Simulation summary

Pd2AuAg2In2 (C2/m), (100) surface, 9.1 Å film | HSE06 (remark: doubtful: it includes the strain energy of another functional's geometry) | surface formation energy 0.97 J/m^2
lithium silver titanium sulfide Li2Ag2TiS4 (I-42m), vanadium incorporated on the titanium sublattice, 1 of 4 replaced | r2SCAN+D3(BJ)-ATM | net spin magnetic moment per cell 1 μ_B | largest local spin magnetic moment μ_spin 0.965 μ_B
ordered Hg0.75Zn0.25S (P-43m), Cd_Zn defect, 1 of 4 replaced | PBEsol | computed HOMO-LUMO energy gap ΔEHL 0.000 eV
Hf-Zr-Cu compound HfZrCu3 (Cmcm), (010) slab, film thickness 12.6 Å | optB88-vdW | DOS within ~0.2 eV of EF 0.565 states/eV per atom
FeSi-type PdAl, Co_Al defect, 1 of 16 replaced | PET-OMat-S (machine-learned potential) | substitution energy E_sub 2.34 eV
monoclinic arsenic selenide, Bi_Se defect (site 2 of 3), 1 of 24 replaced | rVV10 | net spin magnetic moment per cell 1 μ_B | largest local spin magnetic moment μ_spin 0.268 μ_B
Y3PtAuAgIn3 (P3), neutral In-on-Y antisite, 27-atom cell, from the pure elements | PBEsol | ΔEf 1.98 eV
Y2Pt4Ge3Si (P-4m2), neutral Ge interstitial, 30-atom cell | r2SCAN | DOS within ~0.4 eV of EF 0.335 states/eV per atom
Cr4N (Fdd2) | PBEsol | lattice constant a 8.481 Å | unit-cell edge length b 9.221 Å | cell parameter along the c axis 5.217 Å | density ρ 7.228 g/cm³ | mean nearest-neighbour distance 1.890 Å | min. internuclear distance 1.886 Å
(001) anticotunnite lithia surface, film thickness 11.7 Å | r2SCAN | conduction band minimum below the vacuum level 0.86 eV
Ti2CoNi3Al10 (Amm2) | LDA (remark: doubtful: it includes the strain energy of another functional's geometry) | ΔHf -0.58 eV atom⁻¹
wurtzite indium(III) phosphide, Ni_In defect, 1 of 18 replaced | PET-OMat-S (machine-learned potential) | substitution energy E_sub 1.55 eV
Ba-Pd-Bi compound BaPd2Bi3 (R-3m), neutral Bi_i defect, 24 atoms per supercell, pure elements as reference | PET-OMAD-S (machine-learned potential) | ΔEf 0.19 eV
Nb2CSi (P63/mmc), Hf substituting for Nb, 1 in 16 | PBEsol | substitution energy E_sub -0.35 eV
Cd2 Mg1 S1 Te2 (Imm2) | PET-OMat-S+D3(BJ) (machine-learned potential) | volume 30.2 Å³/atom
A15 V3Ir (Pm-3n), Pt substituting for Ir, 12.5% Pt | MS1 | DOS within ~0.4 eV of EF 0.731 states/eV per atom
gold gallium selenide AuGaSe2 (I-42m) | PBEsol | lowest zone-centre optic mode frequency (negative when imaginary) 45.65 cm⁻¹
titanium platinum germanide Ti6PtGe2 (P-62m), neutral V_Ge defect, 27 atoms per supercell, pure elements as reference | HSE06 (remark: doubtful: it includes the strain energy of another functional's geometry) | ΔEf 4.23 eV
TiPtNiZn (I-4m2) | r2SCAN (remark: doubtful: the average over energy may be far from the value at the Fermi level itself, and can even change the other way) | DOS within ~0.4 eV of EF 0.577 states/eV per atom
Hf-Ag-Zn compound HfAg4Zn5 (P4/mmm), (110) slab, film thickness 6.5 Å | r2SCAN+D3(BJ)-ATM | DOS within ~0.2 eV of EF 0.432 states/eV per atom
VCoNi2Si5 (Imm2), (010) surface, 7.6 Å film | HISS | vacuum work function 4.71 eV
ordered Ge2.5Si1.5C (Imm2) | PET-OMAD-S (machine-learned potential) | bulk modulus B0 104 GPa
strontium magnesium gold silicide Sr2MgAu4Si3 (P-4m2), Ni_Si defect (4-fold site), 1 of 12 replaced | r2SCAN | DOS within ~0.4 eV of EF 0.420 states/eV per atom
Be1 Ge1 Na2 Se4 (I-4), Si_Ge defect, 1 of 4 replaced | r2SCAN | lattice constant a 6.546 Å | cell parameter along the c axis 8.961 Å | avg. dopant–NN distance (4 neighbors) 2.284 Å | per-atom volume change ΔV/V0 -0.742 %
Ni-Ag-Au-Sn compound Ni4AgAuSn8 (C2/m) | MACE-MPA-0 (machine-learned potential) | bulk modulus B0 80 GPa
tantalum carbide Ta3C2 (R-3c), (10-11) slab, film thickness 9.0 Å | r2SCAN | mean nearest-neighbour distance 2.119 Å | vertical distance between the film's topmost and bottommost nuclei 7.884 Å | min. internuclear distance 2.038 Å
Y-Fe-Ga compound Y8FeGa2 (C2/m) | MACE-MPA-0 (machine-learned potential) | lowest zone-centre optic mode frequency (negative when imaginary) 27.71 cm⁻¹
Mg-Y-In compound Mg2YIn3 (Cmmm), (100) slab, film thickness 4.5 Å | r2SCAN | mean nearest-neighbour distance 3.089 Å | vertical distance between the film's topmost and bottommost nuclei 2.295 Å | min. internuclear distance 3.006 Å
Sc-Zr-Co compound ScZr2Co, slab model of the (100) surface, film thickness ~9 Å, plane indexed on the ordered lattice, Ir replacing the outermost Co atoms | r2SCAN | computed electronic band gap 0.00 eV
Pb8S5Se3 (P2/m), neutral S vacancy (site 3 of 4), 32-atom cell | HSE06 | computed HOMO-LUMO energy gap ΔEHL 0.000 eV
ordered In0.75Ga0.25Te0.125Se0.625S0.25 (Cm) | PBEsol+D3 (remark: doubtful: it includes the strain energy of another functional's geometry) | ΔHf -0.51 eV atom⁻¹
(110) Pb3 Se1 Sn2 Te4 surface (I4/mmm), film thickness 12.6 Å | optPBE-vdW | computed electronic band gap 0.58 eV